Calculated properties

1. monoclinic Pt3HfS3Se5 [Pm], free-standing 2D crystal, 2L: DFT-HSE06 (remark: doubtful) electron affinity χ 4.65 eV
2. AlAs [C2/m]: DFT (LDA) highest Gamma-point phonon wavenumber of the calculated cell 401.6 cm-1